First-principles data

r2SCAN run on orthorhombic Ge2N3Na [Cmc2_1] finished: electron effective mass in the lightest direction = 0.26 m_0, maximum directional electron effective mass = 0.31 m_0, electron effective mass for density of states calculations = 0.28 m_0, energy of the next band above the CBM at the same k-point, relative to the CBM = 1.98 eV, closest approach in energy of the next band to the lowest conduction band in the vicinity of the CBM = 1.82 eV, minimum eigenvalue of the hole effective-mass tensor = 1.69 m_0